Formula, System, Functional, Remark, Result
CH3CH(CH2)CH3 transfer from adsorbed CpAl(CH3CH(CH2)CH3)2 to the Al/Rh-terminated RhAl(110) surface to leave adsorbed CpAl(CH3CH(CH2)CH3), -, rev-vdW-DF2, "this method missed its lab check; an adsorbate's ring lies on the surface, and has nearly left its metal", activation energy from the adsorbed reactant 0.39 eV
reaction Rh(C2H4)2(acac)* → Rh(C2H4)2* + acac* on Rh(111) precovered with 10.2 Si per nm², "1.57 nm² cell, acac: acetylacetonate", r²SCAN+rVV10//rev-vdW-DF2, the same calculation in rev-vdW-DF2 missed its lab check on clean surfaces' barriers; the surface itself rearranges; a bond is so stretched that an adsorbate may be little more than its pieces; an adsorbed state may be short-lived; the saddle has no imaginary mode on a rigid slab; the slab's lower magnetic state isn't used, activation energy from the adsorbed reactant 0.15 eV
decomposition of surface-bound NH3 to surface-bound NH2 and H on Ir(111) with 7.8 coadsorbed CO per nm², surface cell area 1.03 nm², RPBE//rev-vdW-DF2, "the layer rearranges into a higher form than its reference, and a lower one may exist", activation energy from the adsorbed reactant 1.50 eV; reverse barrier referenced to the products adsorbed separately 0.96 eV; apparent activation energy relative to the gas-phase reactant 1.42 eV; difference in gas-referenced transition-state energy between the covered and clean surfaces (covered − clean) 0.78 eV
the reaction Al(CH3)Cl2* → Al(CH3)Cl* + Cl* on Al-terminated Ni2Al3(10-11), -, r²SCAN+rVV10//rev-vdW-DF2, the same calculation in rev-vdW-DF2 missed its lab check, activation energy from the adsorbed reactant 0.45 eV; apparent activation energy relative to the gas-phase reactant -2.02 eV